{"compound": "GaN", "system": "zinc-cadmium pair (Zn_Ga–Cd_Ga), charge 0, spin 1, about C1 symmetry, nucleus: Ga with 4 N at 1.93 to 1.95 Å, 4.8 Å from the atom with the most spin", "method": "HSE06 hybrid DFT", "remark": "the isotropic part lacks core polarization", "principal ⁶⁹Ga hyperfine value (smallest in size) [MHz]": -42.1, "principal ⁶⁹Ga hyperfine value (middle in size) [MHz]": -44.6, "principal ⁶⁹Ga hyperfine value (largest in size) [MHz]": -44.9}